Simulation summary

We ran DFT-LDA on a neutral Se-site vacancy (next to 3 Mn) in LiZrMn2Se6 (P-3m1, #164) (30-site supercell, all Δμ = 0 relative to the elemental phases) (remark: doubtful: it includes the strain energy of another functional's geometry) and found that its formation energy is 1.90 eV.
When a Sr atom occupying a Cs lattice site in Cs2PdF4 (P4/mmm, #123) (site fraction 1/8) is calculated with PET-OMat-S (machine-learned potential), the substitution energy is -2.32 eV.
We ran vdW-DF-cx on the (110) TiIrCuAl surface (F-43m, #216) (t_film = 8.5 Å) and found that its density of states within about 0.2 eV of the Fermi level is 0.725 states/eV per atom.
We ran HSE06 hybrid DFT on BaSr2Ag6 (P6/mmm, #191) and found that its density of states within about 0.4 eV of the Fermi level is 0.350 states/eV per atom.
When a neutral Pd-on-Sc antisite defect (14-fold site) in Sc3PdAg2 (P4/mmm, #123) (supercell of 24 atoms) is calculated with HSE06 hybrid DFT, the density of states within about 0.4 eV of the Fermi level is 0.563 states/eV per atom.
We ran r²SCAN+D3(BJ) on Cu substituting for Hg in HgAt2 (P42/nmc) (1 in 8) and found that its substitution energy is 0.99 eV.
When a Hf atom occupying a Ti lattice site in TiCoNi2Al4 (P4/mmm, #123) (site fraction 1/4) is calculated with r2SCAN meta-GGA, the lattice constant a is 3.960 Å, the lattice constant c is 6.592 Å, the mean distance from the doped site to its 12 nearest neighbours is 2.752 Å and the change in volume per atom is 1.466 %.
We ran DD-RSH-CAM on K2BeO2 (P21/c, #14) and found that its calculated widest gap near the Fermi level is 7.114 eV and its calculated gap between filled and empty levels is 7.114 eV.